Simulation summary

SrZnAsF, (100) film, about 8 Å thick, with Sb for the outermost As by HSE06 hybrid DFT -> ionisation energy 3.59 eV
Ba4AgAuO4F2 (space group C2/m) by mBJ (remark: doubtful) -> electron effective mass 1.00 m_e
NaAlSe₂ (010) (space group C2/c, No. 15), slab thickness = 4.4 Å by MS1 (remark: doubtful: it includes the strain energy of another functional's geometry) -> surface energy per unit area 0.12 J/m²
Pt4SSe4Te3 (space group Pm), sheet, 1 layer by HSE06+D3(BJ) (remark: doubtful) -> EA 4.23 eV
Cu7Zn2 (space group P-62m), neutral Cu vacancy (11-fold site), 27-atom cell, Zn-rich by DFT (PBEsol) -> defect formation energy 1.03 eV
Hf₂Ti₃MoSi₄ (space group Pm, No. 6) by r2SCAN meta-GGA -> mass density 7.418 g/cc, mean nearest-neighbor separation 2.519 angstrom, lattice parameter along the a axis 6.717 angstrom, b-axis length 3.500 angstrom, unit-cell edge length c 6.750 angstrom, β (conventional cell) 90.62 deg
SrIn₂Bi (100) (space group Pmmn, No. 59), slab thickness = 9.7 Å by r2SCAN+SOC -> vacuum work function 3.48 eV
LaCrCl5F (space group I4mm) by HSE06 hybrid DFT (remark: doubtful) -> electron effective mass 0.89 m_e